Simulation summary

compound  symmetry  system  functional  remark  result
ZrO2  Pca21  Mo on Zr's site  r2SCAN with HSE06 band edges  -  zero-phonon line energy E_ZPL for capture of an electron by the defect with charge +1 2.76 eV; Franck–Condon shift for electron capture at charge +1 0.87 eV; mean phonon energy ħω for electron capture at q = +1 76 meV; lower limit of the Huang-Rhys parameter for electron capture at q = +1 11.5; classical electron capture barrier for charge state +1 1.02 eV; full width at half maximum of the emission band at 300 K for electron capture at charge +1 0.64 eV
2H-WS2  P63/mmc  Ru on W's site  hybrid DFT (HSE06)  -  zero-phonon line energy E_ZPL for capture of an electron by the defect with charge +1 1.28 eV; Franck–Condon shift for electron capture at charge +1 0.20 eV; mean phonon energy ħω for electron capture at q = +1 21 meV; lower limit of the Huang-Rhys parameter for electron capture at q = +1 9.7; classical electron capture barrier for charge state +1 1.47 eV; PL peak position for radiative electron capture by the +1 charge state 1.08 eV
alpha-quartz silicon dioxide  P3221  Si-site vanadium  r2SCAN with HSE06 band edges  this method missed its lab check on levels  zero-phonon line energy E_ZPL for capture of an electron by the defect with charge +1 4.46 eV; Franck–Condon shift for electron capture at charge +1 1.18 eV; mean phonon energy ħω for electron capture at q = +1 121 meV; lower limit of the Huang-Rhys parameter for electron capture at q = +1 9.8; classical electron capture barrier for charge state +1 2.26 eV; full width at half maximum of the emission band at 300 K for electron capture at charge +1 0.90 eV
zincblende carborundum  -  Si-site La (La_Si)  r2SCAN with HSE06 band edges  this method missed its lab check on levels  E_ZPL (hole capture, initial charge -1) 1.52 eV; reorganization energy for hole capture by the q = -1 defect 0.43 eV; average phonon energy for hole capture in charge state -1 48 meV; Huang–Rhys factor (lower bound) for hole capture in the -1 charge state 8.9; classical activation energy for non-radiative capture of a hole by the defect with charge -1 0.70 eV; photoluminescence linewidth at 300 K for recombination of a valence-band hole with the defect in charge state -1 0.39 eV
zincblende Ge0.5Si0.5  -  Si-site Fe (Fe_Si)  r2SCAN with HSE06 band edges  this method missed its lab check on levels  E_ZPL (hole capture, initial charge -1) 0.68 eV; reorganization energy for hole capture by the q = -1 defect 0.09 eV; average phonon energy for hole capture in charge state -1 28 meV; Huang–Rhys factor (lower bound) for hole capture in the -1 charge state 3.2; classical activation energy for non-radiative capture of a hole by the defect with charge -1 0.99 eV; photoluminescence linewidth at 300 K for recombination of a valence-band hole with the defect in charge state -1 0.17 eV
rutile SnO2  P42/mnm  interstitial Ni  DD-RSH-CAM  a lower state may be missing; this method missed its lab check on levels  zero-phonon line energy E_ZPL for capture of an electron by the defect with charge +3 3.68 eV; Franck–Condon shift for electron capture at charge +3 1.24 eV; mean phonon energy ħω for electron capture at q = +3 80 meV; lower limit of the Huang-Rhys parameter for electron capture at q = +3 15.4; classical electron capture barrier for charge state +3 1.21 eV; PL peak position for radiative electron capture by the +3 charge state 2.44 eV
hexagonal cadmium(II) sulfide  -  S-site Sn (Sn_S)  r2SCAN+rVV10 with HSE06 band edges  a charge may not be stable  E_ZPL (hole capture, initial charge 0) 1.33 eV; reorganization energy for hole capture by the q = 0 defect 0.39 eV; average phonon energy for hole capture in charge state 0 19 meV; Huang–Rhys factor (lower bound) for hole capture in the 0 charge state 20.3; classical activation energy for non-radiative capture of a hole by the defect with charge 0 0.57 eV; photoluminescence linewidth at 300 K for recombination of a valence-band hole with the defect in charge state 0 0.34 eV
ordered Sc0.125Al0.875N  Cm  Al-site C (C_Al), ordered alloy, Wyckoff position 2a, coordinated by 4 N at an average distance of 1.91 Å  r2SCAN with HSE06 band edges  this method missed its lab check on levels  E_ZPL (hole capture, initial charge -1) 3.25 eV; reorganization energy for hole capture by the q = -1 defect 1.02 eV; average phonon energy for hole capture in charge state -1 101 meV; classical activation energy for non-radiative capture of a hole by the defect with charge -1 1.21 eV; photoluminescence linewidth at 300 K for recombination of a valence-band hole with the defect in charge state -1 0.77 eV
wurtzite aluminium nitride  P63mc  Au in an interstitial position (Au_i)  r2SCAN with HSE06 band edges  a lower state may be missing; a charge may not be stable  E_ZPL (hole capture, initial charge 0) 4.23 eV; reorganization energy for hole capture by the q = 0 defect 1.18 eV; average phonon energy for hole capture in charge state 0 67 meV; classical activation energy for non-radiative capture of a hole by the defect with charge 0 1.97 eV; photoluminescence linewidth at 300 K for recombination of a valence-band hole with the defect in charge state 0 0.72 eV
magnesium aluminum oxide spinel  -  Mg-site Na (Na_Mg)  r2SCAN with HSE06 band edges + a polaron self-interaction correction  this method missed its lab check on levels  zero-phonon line energy E_ZPL for capture of an electron by the defect with charge 0 5.18 eV; Franck–Condon shift for electron capture at charge 0 1.31 eV; mean phonon energy ħω for electron capture at q = 0 82 meV; lower limit of the Huang-Rhys parameter for electron capture at q = 0 16.0; classical electron capture barrier for charge state 0 2.87 eV; full width at half maximum of the emission band at 300 K for electron capture at charge 0 0.80 eV
beta-trisilicon tetranitride  P63/m  Mg in an interstitial position (Mg_i)  r2SCAN with HSE06 band edges  a lower state may be missing  E_ZPL (hole capture, initial charge +1) 4.31 eV; reorganization energy for hole capture by the q = +1 defect 0.80 eV; average phonon energy for hole capture in charge state +1 74 meV; Huang–Rhys factor (lower bound) for hole capture in the +1 charge state 10.8; classical activation energy for non-radiative capture of a hole by the defect with charge +1 3.83 eV; photoluminescence linewidth at 300 K for recombination of a valence-band hole with the defect in charge state +1 0.61 eV
orthorhombic germanium monoselenide  -  Ge-site Zr (Zr_Ge)  DD-RSH-CAM  a less sure level  zero-phonon line energy E_ZPL for capture of an electron by the defect with charge +2 0.71 eV; Franck–Condon shift for electron capture at charge +2 0.43 eV; mean phonon energy ħω for electron capture at q = +2 8 meV; lower limit of the Huang-Rhys parameter for electron capture at q = +2 52.6; classical electron capture barrier for charge state +2 0.05 eV
zincblende gallium(III) antimonide  -  C in an interstitial position (C_i)  r2SCAN+rVV10 with HSE06 band edges  an unsure finite-size correction; a lower state may be missing; not converged with the cell's size  E_ZPL (hole capture, initial charge -1) 0.65 eV
monoclinic hafnium dioxide  -  Mn in an interstitial position (Mn_i)  hybrid DFT (HSE06)  a lower state may be missing; this method missed its lab check on levels  zero-phonon line energy E_ZPL for capture of an electron by the defect with charge +3 3.55 eV; Franck–Condon shift for electron capture at charge +3 1.10 eV; mean phonon energy ħω for electron capture at q = +3 61 meV; lower limit of the Huang-Rhys parameter for electron capture at q = +3 18.1; classical electron capture barrier for charge state +3 1.36 eV; PL peak position for radiative electron capture by the +3 charge state 2.45 eV
ordered Hf0.5Zr0.5O2  Cmmm  Hf-site Fe (Fe_Hf)  DD-RSH-CAM  this method missed its lab check on levels  E_ZPL (hole capture, initial charge -2) 4.17 eV; reorganization energy for hole capture by the q = -2 defect 1.26 eV; average phonon energy for hole capture in charge state -2 72 meV; Huang–Rhys factor (lower bound) for hole capture in the -2 charge state 17.4; classical activation energy for non-radiative capture of a hole by the defect with charge -2 1.69 eV; emission peak energy for radiative hole capture in charge state -2 2.92 eV
Dy2O3 (dysprosium(III) oxide)  Ia-3  Ta in an interstitial position (Ta_i)  DD-RSH-CAM  a lower state may be missing; an unsure finite-size correction; a charge may not be stable; this method missed its lab check on levels  E_ZPL (hole capture, initial charge +4) 3.66 eV; reorganization energy for hole capture by the q = +4 defect 1.19 eV; average phonon energy for hole capture in charge state +4 67 meV; Huang–Rhys factor (lower bound) for hole capture in the +4 charge state 17.7; classical activation energy for non-radiative capture of a hole by the defect with charge +4 1.29 eV; emission peak energy for radiative hole capture in charge state +4 2.48 eV
tetragonal barium titanium oxide  -  O-site H (H_O), Wyckoff 1b site, 2-fold coordinated by Ti, mean neighbour distance 2.05 Å  DD-RSH-CAM  the perfect host is probably unstable at 0 K; this method missed its lab check on levels  E_ZPL (hole capture, initial charge 0) 3.30 eV; reorganization energy for hole capture by the q = 0 defect 1.26 eV; average phonon energy for hole capture in charge state 0 91 meV; Huang–Rhys factor (lower bound) for hole capture in the 0 charge state 13.8; classical activation energy for non-radiative capture of a hole by the defect with charge 0 0.82 eV; emission peak energy for radiative hole capture in charge state 0 2.03 eV
2H-MoS2  P63/mmc  interstitial P  hybrid DFT (HSE06)  a lower state may be missing; this method missed its lab check on levels  zero-phonon line energy E_ZPL for capture of an electron by the defect with charge 0 1.28 eV; Franck–Condon shift for electron capture at charge 0 0.09 eV; mean phonon energy ħω for electron capture at q = 0 47 meV; lower limit of the Huang-Rhys parameter for electron capture at q = 0 1.9; classical electron capture barrier for charge state 0 3.91 eV; PL peak position for radiative electron capture by the 0 charge state 1.19 eV
cubic diamond (carbon)  -  substitutional Ir (Ir_C)  r2SCAN with HSE06 band edges  -  E_ZPL (hole capture, initial charge 0) 3.29 eV; reorganization energy for hole capture by the q = 0 defect 0.27 eV; average phonon energy for hole capture in charge state 0 99 meV; Huang–Rhys factor (lower bound) for hole capture in the 0 charge state 2.7; classical activation energy for non-radiative capture of a hole by the defect with charge 0 8.37 eV; photoluminescence linewidth at 300 K for recombination of a valence-band hole with the defect in charge state 0 0.40 eV
CaF2 (calcium difluoride)  Fm-3m  F-site B (B_F)  hybrid DFT (HSE06)  a charge may not be stable  E_ZPL (hole capture, initial charge +1) 6.44 eV; reorganization energy for hole capture by the q = +1 defect 3.27 eV; average phonon energy for hole capture in charge state +1 53 meV; Huang–Rhys factor (lower bound) for hole capture in the +1 charge state 62.2; classical activation energy for non-radiative capture of a hole by the defect with charge +1 0.77 eV; emission peak energy for radiative hole capture in charge state +1 3.17 eV
B-Ta2O5  C2/c  H on O's site, on the 8f site with 2 Ta neighbours at a mean 1.92 Å  DD-RSH-CAM  this method missed its lab check on levels  E_ZPL (hole capture, initial charge 0) 5.00 eV; reorganization energy for hole capture by the q = 0 defect 0.91 eV; average phonon energy for hole capture in charge state 0 95 meV; Huang–Rhys factor (lower bound) for hole capture in the 0 charge state 9.6; classical activation energy for non-radiative capture of a hole by the defect with charge 0 4.57 eV; emission peak energy for radiative hole capture in charge state 0 4.09 eV
anatase titania  I41/amd  Ti-site Cr (Cr_Ti)  r2SCAN with HSE06 band edges  this method missed its lab check on levels  zero-phonon line energy E_ZPL for capture of an electron by the defect with charge +1 2.06 eV; Franck–Condon shift for electron capture at charge +1 0.74 eV; mean phonon energy ħω for electron capture at q = +1 79 meV; lower limit of the Huang-Rhys parameter for electron capture at q = +1 9.4; classical electron capture barrier for charge state +1 0.59 eV; full width at half maximum of the emission band at 300 K for electron capture at charge +1 0.60 eV
cubic zinc(II) selenide  -  Zn-site Cu (Cu_Zn)  DD-RSH-CAM  this method missed its lab check on levels  zero-phonon line energy E_ZPL for capture of an electron by the defect with charge 0 1.45 eV; Franck–Condon shift for electron capture at charge 0 0.23 eV; mean phonon energy ħω for electron capture at q = 0 24 meV; lower limit of the Huang-Rhys parameter for electron capture at q = 0 9.3; classical electron capture barrier for charge state 0 1.67 eV; PL peak position for radiative electron capture by the 0 charge state 1.23 eV
CuAu-ordered Ga0.5Al0.5As  -  Al-site W (W_Al), alloy with an ordered atomic arrangement  hybrid DFT (HSE06)  -  E_ZPL (hole capture, initial charge 0) 1.09 eV; reorganization energy for hole capture by the q = 0 defect 0.08 eV; emission peak energy for radiative hole capture in charge state 0 1.02 eV; photoluminescence linewidth at 300 K for recombination of a valence-band hole with the defect in charge state 0 0.15 eV